tetragonal Ca1 Cd2 Cu9 (P4/mbm), (100) face, 12.4 Å thick layer / HISS / work function φ 4.3 eV
trigonal Co3 Ni2 Pt1 (P3m1), (11-20) face, 3.8 Å thick layer / HSEsol (remark: doubtful: the run may have ended in a false, metastable or unconverged electronic or spin state) / work function φ 4.5 eV
Ti5RuFe4 (P4/mmm), (110) surface, 6.3 Å film / r2SCAN (remark: doubtful) / work function φ 4.6 eV
hexagonal C2 Ge1 S1 Zr4 (P-6m2), (11-20) face, 6.7 Å thick layer / HSE06 / work function φ 3.0 eV
trigonal Hf2 N3 Sc1 (P-3m1), (10-10) face, 13.7 Å thick layer / SOGGA / work function φ 4.1 eV
tetragonal Ir1 Zr3 (I-42m), (100) face, 13.3 Å thick layer / HSE06 / work function φ 3.4 eV
cubic Ba2 P1 (Fd-3m), (001) face, 16.4 Å thick layer / GAM / work function φ 2.5 eV
rhombohedral Hg1 Mn1 Se2 (R-3m), (11-20) face, 6.7 Å thick layer / r2SCAN / work function φ 5.2 eV
trigonal Ga2 La1 Pd2 Sc1 (P-3m1), (10-10) face, 15.4 Å thick layer / r2SCAN+SOC / work function φ 4.3 eV
tetragonal Mn1 Ni3 (I4/mmm), (100) face, 3.5 Å thick layer / BEEF-vdW (remark: not the ground state) / work function φ 4.7 eV
cubic Cr1 Ga2 Ir1 (Fm-3m), (110) face, 10.7 Å thick layer / PBEsol / work function φ 4.8 eV
PtNi2Cu5 (I4/mmm), (100) surface, 3.6 Å film / LDA / work function φ 5.2 eV